Task: estimate the r²SCAN-L result for LaCo2Ga5 (Immm) (remark: doubtful: it includes the strain energy of another functional's geometry).
Answer: heat of formation -0.44 eV/atom

Q: What does PET-MAD-S 1.6 (machine-learned potential) give for CaAuZn2 (Cmcm, orthorhombic)?
A: The heat of formation is -0.50 eV/atom.

Task: estimate the hybrid DFT (HSE06) result for a neutral vacant magnesium site (site 4 of 5) in Mg12RhIn3 (P4/mmm, tetragonal) (supercell of 32 atoms).
Answer: N(E) within ~0.4 eV of EF 0.377 states/eV per atom

Task: estimate the SCAN+rVV10 result for the (110) RhAl4Ge surface (I41/amd, tetragonal) (8.4 Å thick film).
Answer: computed band-gap energy 0.00 eV

Task: estimate the rVV10 result for a neutral Mn-on-Ti antisite in Ti2MnTe6 (P-3m1) (36-atom cell, from the pure elements).
Answer: energy of formation 1.65 eV

Q: What does DFT (r2SCAN) give for uranium-site lanthanum in UOs2 (P63/mmc, hexagonal) (doped with 25% lanthanum) (remark: doubtful: the cell isn't fully relaxed)?
A: The N(E) within ~0.4 eV of EF is 1.275 states/eV per atom, the spin polarization ratio near the Fermi energy is 26.44 %, the net μ_spin per cell is 4.426 μ_B and the maximum site-projected spin moment is 1.930 μ_B.

Task: estimate the hybrid DFT (HSE06) result for the (10-10) Hf6ZrTi2 surface (P6/mmm, hexagonal) (4.2 Å thick film).
Answer: work function Φ 3.46 eV

Task: estimate the DFT (PBEsol) result for copper-site platinum in Nb3Mo3CuAl (R3, rhombohedral) (site fraction 1/4).
Answer: N(E) within ~0.4 eV of EF 1.029 states/eV per atom

Q: What does DFT (PBEsol) give for a (110) film of MgTi2Mo (approximately 9 Å thick, indexed in the ordered unit cell, with Ag on the outermost Mg sites)?
A: The mean distance to the closest neighbouring atom is 2.612 angstrom, the thickness between the outermost atoms is 6.581 angstrom and the first-neighbor distance from a substitutional site to the film's host atoms is 2.745 angstrom.

Q: What does TM give for S substituting for Sb (site 2 of 2) in Ga2PSb (P3m1) (1 in 8) (remark: doubtful: it includes the strain energy of another functional's geometry)?
A: The energy of substitution is -0.48 eV.

Task: estimate the optB88-vdW result for V8Pt (I4/mmm, tetragonal).
Answer: N(E) within ~0.2 eV of EF 1.006 states/eV per atom

Q: What does hybrid DFT (HSE06) give for the (100) surface of Cu2GeSeTe2 (Imm2) (6.4 Å film) (remark: doubtful: it includes the strain energy of another functional's geometry)?
A: The surface energy is 0.30 J m⁻².

Q: What does vdW-DF-cx give for a sheet of Pb4O2SBr2 (C2/m, monoclinic) (2 ML)?
A: The electron effective mass is 0.28 m0.

Q: What does hybrid DFT (HSE06) give for the (110) CsCl2 surface (I4/mmm, tetragonal) (10.0 Å thick film)?
A: The valence band maximum below the vacuum level is 6.73 eV.

Task: estimate the hybrid DFT (HSE06) result for the (001) V2NiSi2 surface (C2/m, monoclinic) (15.2 Å thick film).
Answer: work function Φ 4.16 eV

Q: What does r²SCAN+SOC give for a neutral Ge vacancy (next to 3 Ge, 2 Si, 2 Ti and 3 V) in Ti3VGe4Si4 (C2) (36-atom cell, from the pure elements) (remark: doubtful: it includes the strain energy of another functional's geometry)?
A: The energy of formation is 1.53 eV.

Task: estimate the hybrid DFT (HSE06) result for a neutral vacant hydrogen site (1-fold site) in K2AlH5 (P4/mmm, tetragonal) (supercell of 32 atoms).
Answer: average outward displacement of the defect's nearest neighbors 0.009 angstrom and largest host-atom relaxation distance 0.052 angstrom

Task: estimate the r²SCAN+SOC result for Ca4GaP (P4/mmm).
Answer: heat of formation -0.73 eV/atom

Task: estimate the hybrid DFT (HSE06) result for Sr2CdGe2OS6 (P-421m).
Answer: bulk elastic modulus 43 GPa

Q: What does hybrid DFT (HSE06) give for a neutral vacant oxygen site (next to 1 Bi and 3 Pb) in PbBiO2F (P21/m, monoclinic) (supercell of 30 atoms)?
A: The computed largest eigenvalue gap in the neighborhood of the Fermi level is 1.568 eV and the computed energy gap between occupied and unoccupied states is 1.227 eV.

Task: estimate the BEEF-vdW result for Hf6Nb6SnSi3 (R-3, rhombohedral) (remark: doubtful: it includes the strain energy of another functional's geometry).
Answer: mixing energy relative to Hf3Nb3Si2 and Hf3Nb3Sn2 in the R-3 structure 0.775 meV per atom

Task: estimate the TASK result for the (001) AlP surface (P42/mnm, tetragonal) (15.6 Å thick film).
Answer: computed band-gap energy 2.76 eV
Experiment gives bulk AlP (cubic, F-43m) a band gap of 2.4 eV (298 K).

Q: What does rVV10 give for a sheet of CoO8Cl2 (R-3, rhombohedral) (layer number N = 1)?
A: The hole effective mass mh* harmonically averaged over directions is 5.762 m0 and the maximum site-projected spin moment is 2.563 μ_B.

Task: estimate the r²SCAN+D3(BJ) result for a sheet of Sn4PtS9Se (Cm, monoclinic) (layer number N = 1).
Answer: energy of cleavage 0.30 J m⁻²

Task: estimate the DFT (PBEsol) result for gold-site zinc in Sc3CoAu2 (P4/mmm, tetragonal) (doped with 25% zinc) (remark: doubtful).
Answer: net μ_spin per cell 0.969 μ_B

Q: What does vdW-DF-C09 give for the (11-20) CoPdNi2 surface (P-6m2, hexagonal) (3.8 Å thick film)?
A: The work function Φ is 4.38 eV.

Q: What does DFT (r2SCAN) give for a neutral S vacancy in NiTeS2 (R-3m) (28-atom cell)?
A: The N(E) within ~0.4 eV of EF is 0.543 states/eV per atom.

Task: estimate the hybrid DFT (HSE06) result for the (110) SrY3In2 surface (Pmc21, orthorhombic) (4.7 Å thick film).
Answer: computed band-gap energy 0.00 eV

Task: estimate the r²SCAN+SOC result for Hf2MoZn2 (Cmmm).
Answer: N(E) within ~0.2 eV of EF 0.704 states/eV per atom

Q: What does SevenNet-l3i5 (machine-learned potential) give for the (0001) C40 CrSi2 surface (P6222, hexagonal) (10.5 Å thick film)?
A: The surface energy is 1.40 J m⁻².

Task: estimate the DFT (PBEsol) result for silicon-site niobium (6-fold site) in BaSi4O9 (P-6c2, hexagonal) (site fraction 1/8).
Answer: energy of substitution 1.48 eV

Task: estimate the DFT (r2SCAN) result for the (100) Cd2Zn3S4Se surface (Imm2, orthorhombic) (3.9 Å thick film).
Answer: valence band maximum below the vacuum level 6.09 eV